1. In4GaP4As [I-4m2], (100) surface, 6.2 Å film: PBEsol+D3 electron affinity (EA) 4.71 eV
2. trigonal ordered Hf0.5Ti1.5CAs [P3m1, trigonal], W atom occupying a Ti lattice site (WTi) (site 1 of 3), 1 in 12: GGA-PBEsol ΔE_sub 1.14 eV
3. orthorhombic InN4PZn2 [Pmn2_1, orthorhombic], Zr atom occupying an In lattice site (ZrIn), 1 in 4: GGA-PBEsol (remark: doubtful: the moment doesn't fit the electron count, so bands are partly filled on this k-mesh) calculated largest spacing between adjacent energy levels near the Fermi level 1.710 eV, calculated energy of the lowest unoccupied state relative to the highest occupied state 0.000 eV
4. trigonal ordered SnS0.75Se1.25 [P3m1, trigonal], As atom occupying a Se lattice site (AsSe) (site 2 of 5), 1 in 15: optB88-vdW (remark: doubtful: it includes the strain energy of another functional's geometry) ΔE_sub 1.54 eV
5. orthorhombic Al4GeO10Ti [Amm2, orthorhombic], Si atom occupying an Al lattice site (SiAl) (site 2 of 2), 25% Si: r2SCAN+rVV10 (remark: doubtful) total spin moment ms of the cell 1 μ_B
6. (101) tetragonal AlAuS2 surface [P4_2/m, tetragonal], 12.5 Å film: r²SCAN calculated electronic band gap 2.89 eV
7. orthorhombic Co3Ge3Ti2W [Amm2, orthorhombic]: GGA-PBEsol formation energy per atom -0.47 eV atom⁻¹
8. HfPtTe4 [P-3m1], neutral Te vacancy (next to 3 Hf), 24-atom cell: rVV10 average DOS within approximately ±0.4 eV of the Fermi level 0.419 states/eV per atom
9. HAlSO5 [C2/c], neutral Al vacancy, 32-atom cell, from the pure elements: HSE06 (remark: doubtful: it includes the strain energy of another functional's geometry) defect formation energy 14.66 eV
10. AgBSe2, Ga substituting for B in a sheet, 1 in 8: r²SCAN (remark: doubtful) electron affinity (EA) 3.89 eV
11. Pt5B2 [C2/c], (001) surface, 11.4 Å film: GGA-PBEsol surface formation energy 1.87 J/m2
12. tetragonal AlPdRhZr [I-4m2, tetragonal], neutral Pd-on-Rh antisite (PdRh), 32-atom cell: OFR2 (remark: doubtful: the average over energy may be far from the value at the Fermi level itself, and can even change the other way) average DOS within approximately ±0.4 eV of the Fermi level 0.633 states/eV per atom
13. (110) orthorhombic As3Pd2Sr3 surface [Cmcm, orthorhombic], 8.1 Å film: r²SCAN ionization potential 3.23 eV
14. tetragonal Ba7Bi3O2 [I4/mmm, tetragonal]: GGA-PBEsol average DOS within approximately ±0.4 eV of the Fermi level 0.449 states/eV per atom
15. ClSbTe, neutral Sb monovacancy (VSb) in a sheet, 36-atom cell: HSE06+D3(BJ) calculated largest spacing between adjacent energy levels near the Fermi level 1.221 eV, calculated energy of the lowest unoccupied state relative to the highest occupied state 0.598 eV, total spin moment ms of the cell 1 μ_B, largest on-site spin moment 0.204 μ_B
16. Cu3AlTe4 [I-42m], neutral Cu vacancy (site 1 of 2), 32-atom cell, from the pure elements: optB88-vdW (remark: doubtful: it includes the strain energy of another functional's geometry) defect formation energy 0.54 eV